DFT results

r²SCAN+rVV10 gives W on an inner site of N in free-standing monolayer WSi2N4 (remark: not checked against measurements) a formation energy when neutral (from bcc W and N2 gas) of 8.83 eV.
r²SCAN-D4//ωB97X-D3(BJ) predicts that gaseous Htriaz (name: 1,3-diisopropyltriazene) (remark: this method's mean absolute error is over its lab check's limit; more diffuse functions might bind the anion more; the ion is at best metastable) has an electron affinity E(optimized neutral) − E(optimized anion) of -0.48 eV.
DFT-PBEsol gives Ge-doped polar orthorhombic ZrO2 (Pca2₁) with Ge on 6.25% of cation sites ((001)-oriented film at -3% biaxial strain, single Zr30Ge2O64 special quasirandom structure) (remark: not checked against measurements) an ε_r^S (static, mean) of 24.8, a through-thickness static dielectric constant at fixed strain of 29.5, an ε_∞ (mean) of 5.49, a κ along the long axis a (static, fixed strain) of 20.0, a static dielectric constant along b at fixed strain of 25.1 and a static dielectric constant along the polar c axis at fixed strain of 29.5.
DFT-HSE06 predicts that a Si atom (bonded to 1 H at 1.46 Å and 3 O at 1.60 to 1.64 Å; bonded to the added H; 1.0 Å into the amorphous SiO2 from the interface) at interstitial H (charge -1; 2.3 Å into the amorphous SiO2 from the interface) in a stack of amorphous HfO2 on amorphous SiO2 (remark: one small model of the interface) has a ground-state intrinsic atomic orbital charge q_IAO of Si of 1.49 e.
rev-vdW-DF2//r²SCAN+rVV10 gives an inhibitor layer of acetic acid (bound by AcOH → C2H3O2* + ½ H2) on bare Co(0001) (1.47 nm² cell) (remark: r2SCAN+rVV10 missed its lab check on layers' densities and losses) a reaction energy per molecule for raising the grafting density from 0 to 0.7 nm⁻² of -0.88 eV, a reaction energy per molecule for raising the grafting density from 0.7 to 1.4 nm⁻² of -0.94 eV, a reaction energy per molecule for raising the grafting density from 1.4 to 2 nm⁻² of -1.02 eV, a reaction energy per molecule for raising the grafting density from 2 to 2.7 nm⁻² of -0.95 eV, a reaction energy per molecule for raising the grafting density from 2.7 to 4.1 nm⁻² of -0.95 eV and a reaction energy per molecule for raising the grafting density from 4.1 to 4.8 nm⁻² of -1.11 eV.
HSE06 ΔSCF on r²SCAN geometries predicts that an O atom (neighbours Ga at 1.83 Å (which has 5 O), Zn at 2.03 Å (4 O), In at 2.14 Å (6 O), In at 2.25 Å (5 O); 3.19 Å from the defect) at an O vacancy (charge 0; the missing O was bonded to 2 In and 1 Ga; nearest metals Ga at 1.6 Å, In at 1.8 Å, In at 2.4 Å, Ga at 3.3 Å and Zn at 3.4 Å) in a-InGaZnO4 (cooling rate 3 K/ps) (remark: not checked against measurements; a learned potential made the glass) has a ΔBE(O 1s) relative to the O mean in the defect-free film of -0.02 eV.
DFT-HSE06 gives an In_Al center in sapphire (Al2O3) (charge -1, spin 1/2, about C3 symmetry, nucleus: O with 4 Al at 1.80 to 2.03 Å, 4.23 Å from the atom with the most spin, mean of 3 alike) (remark: this charge is never the stable one; the sign means little, as η is near 1) a ¹⁷O quadrupole coupling constant of -2.27 MHz and an asymmetry parameter of the electric-field-gradient (EFG) tensor of 0.90.
LDA on r²SCAN+rVV10 geometries predicts that a free-standing slab model of the anatase (I41/amd) TiO2 (101) surface containing 4 cation layers (4 adsorbed HF per face in a 2×1 cell (39 Å²)) (remark: not checked against measurements) has a specific surface energy (mean of both faces, relative to the crystal and free HF at 0 K) of -1.39 J m-2 and an average adsorption energy E_ads per HF molecule, referenced to the clean slab (negative if favourable) of -1.309 eV.
r²SCAN ΔSCF predicts that a metal with a share of the trapped electrons at an O vacancy (charge 0) in In-Ga-Zn oxide (amorphous, 2:3:1 metal atomic ratio) (remark: not checked against measurements; a learned potential made the glass) has a site-averaged Ga 2p CLS (7 Ga sites, site BE minus mean Ga BE in the defect-free film) of -0.34 eV, a minimum Ga 2p core-level binding-energy shift over 7 Ga sites (relative to the Ga mean in the defect-free film) of -0.71 eV, a Ga 2p chemical shift with respect to the average Ga 2p binding energy in the defect-free film, highest of 7 sites where that atom is gallium of -0.02 eV and a 1σ spread of the Ga 2p core-level binding-energy shift over 7 sites where that atom is Ga of 0.27 eV.
r²SCAN+rVV10 gives BI3 on clean Cu(111) (intact molecule, surface coverage 1.14 nm^-2) (remark: this method missed its lab check; at best metastable, as a reacted form is lower in r2SCAN+rVV10) an electronic adsorption energy ΔE_ads, exothermic negative of -2.43 eV.
RPBE//rev-vdW-DF2 predicts that the reaction Ti(N(CH3)2)3(NH2)(Cp)* → Ti(N(CH3)2)3(Cp)* + NH2* on N/Ti-terminated TiN(100) (remark: the top lies below the separated reactants or products) has an activation barrier relative to the adsorbed reactant of -0.64 eV.
r²SCAN+rVV10//rev-vdW-DF2 gives MoO(OH)Cl2/MoSi2(10-11) (hexagonal phase, Si termination) (remark: the same calculation in rev-vdW-DF2 missed its lab check; some starts fell apart, so it may be short-lived) an E_form using solid Mo and HCl, H2O and H2 gases as references of -3.86 eV.